When SrAlO4B in No. 56 is calculated with r2SCAN meta-GGA (remark: without LO-TO splitting), the highest zone-center phonon is 1408 cm⁻¹.
When HfFeRuGe in F-43m (at 300 K) is calculated with r2SCAN meta-GGA, the median free path (heat carriers) is 39 nm, the median speed (heat carriers) is 2.7 km/s and the median lifetime (heat carriers) is 13 ps.
We ran r2SCAN meta-GGA on K3GaO3 in C2/m and found that its mean on site force constant (K) is 48 N/m, its mean on site force constant (Ga) is 359 N/m and its mean on site force constant (O) is 154 N/m.
We ran r2SCAN+U on Mn2Na3SbO6 in No. 12 (600 K) and found that its lattice thermal conductivity within one 100 nm grain (a) is 2.6 W/(m K), its lattice thermal conductivity within one 100 nm grain (b) is 2.5 W/(m K) and its lattice thermal conductivity within one 100 nm grain (c) is 1.9 W/(m K).
When BiBaNa in No. 189 is calculated with r2SCAN+rVV10, the highest phonon frequency is 175 cm-1, the mean phonon frequency is 93 cm-1, the Debye temperature of the mean phonon frequency is 178 K, the widest phonon gap is 13 cm-1, the zero point energy is 17.3 meV/atom and the isochoric specific heat at 298 K is 0.199 J/(g K).
We ran r2SCAN+rVV10 and r2SCAN on SnPtSe4 in No. 12 and found that its strongest infrared line is 134 cm-1, its strongest infrared line's intensity is 188 km/mol, its total infrared intensity is 790 km/mol and its highest polar longitudinal frequency is 235 cm-1.
We ran r2SCAN + spin-orbit coupling on holes in RbSbBrF3 in P-1 (remark: The holes are so heavy that they may hop rather than move in bands, which the calculation assumes) and found that its highest power factor over relaxation time (300 K) is 9.8 ×10¹⁰ W/(m K² s), its highest power factor over relaxation time (600 K) is 10 ×10¹⁰ W/(m K² s) and its highest power factor over relaxation time (900 K) is 10 ×10¹⁰ W/(m K² s).
When ordered Mg0.5Hg0.5Se in No. 156 is calculated with HSE06 + spin-orbit coupling, the undoped conductivity over relaxation time (600 K) is 0.00015 ×10¹⁸ per Ω m s and the undoped conductivity over relaxation time (900 K) is 0.0081 ×10¹⁸ per Ω m s.